{"compound": "ZrO2 + 6.25 at.% La + 6.25 at.% Nb (cation basis), orthorhombic Pbca, antipolar", "system": "on a (001) polar-phase template at 0% epitaxial strain, in its own energetically favored orientation, one Zr28La2Nb2O64 quasirandom configuration", "method": "HSE06 on r²SCAN+rVV10 geometries", "remark": "not checked against measurements", "calculated electronic band gap (counting any defect levels) [eV]": 4.59}
{"compound": "vitreous Si4O5N2", "system": "reaction Si-O + HCl → Si-Cl + H-O of one molecule with one Si-O bond, one bond chosen as representative, 1.62 Å long, coordination 3 O + 1 N at the attacked Si and 2 Si at the leaving O, angle at that O 124°", "method": "rev-vdW-DF2 on r²SCAN+rVV10 geometries", "remark": "barely checked against measurements; a learned potential made the glass; probably about 0.2 eV too low, to judge by coupled cluster on molecules; the attacked bond doesn't fully break", "reaction barrier measured from the free molecule and the empty glass [eV]": 1.65, "ΔE‡ relative to the molecule's lowest minimum beside the bond [eV]": 1.66}
{"compound": "ordered Hf0.5Zr0.5O2", "space_group": "Pc", "system": "lanthanum–scandium complex (La_Hf–Sc_Hf), polar orthorhombic phase, Hf and Zr in alternate (001) planes, charge -1, spin 1/2, about C1 symmetry, nucleus: O with 1 O at 2.08 Å, 1 Zr at 2.09 Å, 1 Sc at 2.10 Å and 1 La at 2.31 Å, with the most spin", "method": "hybrid DFT (HSE06)", "remark": "this charge is never the stable one", "isotropic hyperfine parameter a for ¹⁷O [MHz]": -64.7, "¹⁷O anisotropic HFCC A_aniso (A∥ = A_iso + 2A_aniso) [MHz]": -86.7, "eQV_zz/h at the ¹⁷O nucleus [MHz]": -9.14, "asymmetry of the EFG tensor": 0.32, "N↑ − N↓ in the atom's Voronoi cell [electrons]": 0.533, "integrated s spin density inside the atomic PAW sphere [electrons]": 0.011}
{"compound": "subsurface interstitial B under the Ru(10-11) surface", "system": "1.5 B atoms/nm², most stable site 2.15 to 4.3 Å deep", "method": "rev-vdW-DF2", "signed vertical distance of B above the clean slab's top atoms [Å]": -3.12, "r(B–nearest Ru) [Å]": 2.03, "Bader charge of the boron atom [e]": -0.03}
{"compound": "clean Cu(100) surface after uptake of 1.0 S atoms/nm²", "system": "reaction 1/2 S2(g) → S(surface), 1.01 nm² supercell", "method": "RPBE//r²SCAN+rVV10", "remark": "r2SCAN+rVV10 missed its lab check", "avg. reaction energy, zero to current coverage [eV]": -1.97}
{"compound": "cubic BN", "space_group": "F-43m", "system": "copper at the boron position, 1 × 10²⁰ cm⁻³ defects in the -1 charge state, 1 unpaired electron each, excluding scattering by free carriers", "method": "r²SCAN + T-matrix and Boltzmann transport", "remark": "this method missed its lab check on dopants that give free carriers; the defect's scattering is probably a little low; leaves out scattering by the defect's spin or reorientation; rough, as its electronic state depends on the k-points; the force constants are rough", "κ_lat at 300 K with the defect modeled as a pure force-constant perturbation [W/mK]": 359}
{"compound": "non-crystalline In–Ga–Zn oxide with [In]:[Ga]:[Zn] = 5:1:3", "system": "Zn atom (bonded to 5 O at 2.01 to 2.27 Å), undefected host, quenched structure no. 6", "method": "HSE06 on r²SCAN geometries", "remark": "such values missed their lab check; a learned potential made the glass", "⁶⁷Zn quadrupole coupling constant (C_Q) [MHz]": 11.5}
{"compound": "monoclinic ZrO2", "system": "interstitial iron, in the energetically most favorable arrangement on its migration route", "method": "DFT (r2SCAN)", "remark": "a rival form or path lies close; the supercell may bias an open shell's anisotropy; not checked against measurements", "lowest eigenvalue of the elastic dipole tensor in charge state +3, with the Fermi level at the VBM (positive for lattice expansion) [eV]": 2.3, "second-largest principal value of the elastic dipole tensor Pij at q = +3 with the Fermi level at the valence band edge (positive sign for expansion) [eV]": 8.8, "maximum principal elastic dipole, charge +3, EF − E_VBM = 0 (positive for expansion) [eV]": 16.3}